First-principles data

* palladium platinum silicide PdPtSi2 (Pmc2_1, orthorhombic): DFT (PBEsol) DOS near EF (about ±0.4 eV) 0.257 states/eV per atom
* Zn2AsBr (R3m), (11-20) surface, 4.1 Å film: PBE+D3 IP 5.7 eV
* yttrium niobium silicide YNbSi4 (Amm2, orthorhombic): DFT (PBE) lattice constant a 3.667 Å, unit-cell parameter b 3.669 Å, cell length c 15.40 Å
* lutetium indium oxide LuInO3 (R-3, rhombohedral), (10-11) surface, 9.2 Å film: r2SCAN meta-GGA electron affinity (EA) 3.1 eV
* monoclinic CuF2 (P21/c), (010) surface, 9.3 Å film: DFT (PBEsol) workfunction 7.3 eV
* AlGa2As3 (P3m1): PET-OMat-S (machine-learned potential) formation energy -0.4 eV/atom
* BiSbI6 (P312), sheet, 2 layers: DFT-LDA cleaving energy 0.2 J m-2
* fcc strontium: DFT (PBE) ν_VRH 0.282, longitudinal sound velocity vl (polycrystalline) 2.752 km/s, shear sound speed (polycrystalline) 1.515 km/s, θD from elastic constants 132.4 K [experiment: Poisson's ratio = 0.28 (fcc, polycrystal), longitudinal speed of sound = 2780 m/s (α (Cu type, fcc)), transverse speed of sound = 1520 m/s, Debye temperature = 147 K (fcc)]
* ordered W0.25Mo0.75S0.25Se1.75 (Cm, monoclinic), 2D form, 1 layer: HSE06@PBE (remark: doubtful) IP 5.5 eV
* ordered Zr1.5Ti0.5N (Amm2, orthorhombic), neutral N_{i} center, 24-atom cell: r2SCAN meta-GGA DOS near EF (about ±0.4 eV) 0.456 states/eV per atom
* AlBNP (P3m1, trigonal), Ge_{Al} center, 1 in 9: DFT-LDA (remark: doubtful: it includes the strain energy of another functional's geometry) ΔE_sub 1.7 eV
* Na3PaF8 (sodium octafluoroprotactinate) (I4/mmm, tetragonal), O_{F} center, 6.25% O: DFT (PBEsol) lattice constant a 5.451 Å, cell length c 10.99 Å, doped-site bond distance d_avg, averaged over the 7 nearest neighbours 2.436 Å, ΔV/V (per-atom volumes) 1.013 %
* (100) rutile vanadium(IV) oxide surface (P4_2/mnm, tetragonal), 4.6 Å film: DFT (PBE) DOS near EF (about ±0.2 eV) 0.411 states/eV per atom, spin polarization P close to the Fermi level 99.55 %, largest atomic spin magnetic moment 1.039 Bohr magnetons
* β-Nb2N (P-31m), Bi substituting for Nb, 1 in 18: DFT (PBEsol) DOS near EF (about ±0.4 eV) 0.466 states/eV per atom
* BiSbS3 (Cm, monoclinic), 2D form, 1 layer: PBE+D3(BJ) harmonic mean of the directional hole effective masses 1.467 m_0
* CrS2 (chromium disulfide) (I-42d, tetragonal), (110) surface, 7.2 Å film: DFT-LDA DOS near EF (about ±0.2 eV) 0.354 states/eV per atom, spin polarization P close to the Fermi level 99.96 %, largest atomic spin magnetic moment 2.626 Bohr magnetons
* MoGeSi (Cmcm), (001) surface, 11.6 Å film: PW91 DOS near EF (about ±0.2 eV) 0.571 states/eV per atom
* ordered ZrNCl0.5Br0.5 (R3m, rhombohedral): PBE+D3(BJ) harmonic mean of the directional hole effective masses 0.983 m_0, isotropic shear modulus μ (Hill approximation) 24.64 GPa, VRH Young's modulus 63.98 GPa, elastic modulus C11 168.5 GPa, elastic modulus C12 74.35 GPa
* niobium tin sulfide NbSn3S8, 2D form: DFT (PBEsol) (remark: doubtful: the cell and its end members may not have kept one structure) alloy formation energy referenced to the corresponding SnS2 and NbS2 sheets 69.42 meV per atom
* SnZrGeSiO8 (Pm, monoclinic), N_{O} center (next to 2 Ge and 1 Sn), 12.5% N: DFT (PBEsol) total magnetic moment per cell 1 Bohr magnetons, largest atomic spin magnetic moment 0.625 Bohr magnetons
* sodium silver copper iodide NaAg2CuI4 (P-42m, tetragonal): PET-MAD-S 1.6 (machine-learned potential) (remark: doubtful: the cell and its end members may not have kept one structure) Na3CuI4–Ag3CuI4 mixing energy (P-43m endmembers as reference) 7.493 meV per atom
* tantalum molybdenum aluminum carbide Ta3Mo3Al2C4 (P3m1, trigonal): DFT (PBE) DOS near EF (about ±0.4 eV) 0.486 states/eV per atom
* ordered BaZr0.5Ti0.5O3 (Fm-3m, cubic), neutral V_{Ba} center, 30-atom cell, from the pure elements: SevenNet-l3i5 (machine-learned potential) energy of formation 8.2 eV
* aluminum telluride Al7Te10 (R32, rhombohedral), neutral Li_{i} center, 34-atom cell, Te-rich: PET-MAD-S 1.6 (machine-learned potential) energy of formation -1.6 eV